NH2 adsorbate on the (010) face of fluorinated β-Ga2O3, 2.9 terminal F/nm² and 8.7 bridging F/nm², undissociated, 0.73 molecules/nm² | r2SCAN+rVV10 (remark: the surface is metastable, as it has a lower form) | shortest N_ads–Ga_surf bond distance 1.96 Å | shortest donor-H-to-acceptor distance in N-H···F hydrogen bonds from the adsorbate 1.80 Å | largest Δd(N-H) on adsorption -0.010 Å
N2 on the bare GaN(10-10) surface, undissociated, 1.01 molecules/nm² | r2SCAN+rVV10 | shortest N_ads–Ga_surf bond distance 2.44 Å | largest adsorption-induced change in N-N bond length 0.000 Å